- GaNiGe (space group R-3m), (0001)-oriented surface: DFT (r2SCAN) adsorption energy of CO calculated with the r²SCAN functional -0.78 eV
- BiGaZr3N2 (space group P21/m), (001)-oriented surface, slab: large: DFT (r2SCAN) adsorption energy of CO calculated with the r²SCAN functional -0.59 eV
- Mg2CdF6 (space group P42/mnm), (110) surface: DFT (r2SCAN) adsorption energy of CO calculated with the r²SCAN functional -0.52 eV
- LiCuWO4 (space group R-3), (21-31) surface: DFT (r2SCAN) adsorption energy of CO calculated with the r²SCAN functional -1.27 eV
- Sn4Cu5 (space group Pmm2), slab: large: DFT (r2SCAN) (remark: −0.33 eV on another face) adsorption energy of CO calculated with the r²SCAN functional -0.81 eV
- Ga4Pt17Mg3 (space group I4/mmm), (001)-oriented surface, slab: large: DFT (r2SCAN) adsorption energy of CO calculated with the r²SCAN functional -0.38 eV
- Be3W (space group P-3m1), (0001)-oriented surface, slab: large: DFT (r2SCAN) adsorption energy of CO calculated with the r²SCAN functional -0.90 eV
- CsNb2O4 (space group Pmmn), (100) surface: DFT (r2SCAN) adsorption energy of CO calculated with the r²SCAN functional -0.36 eV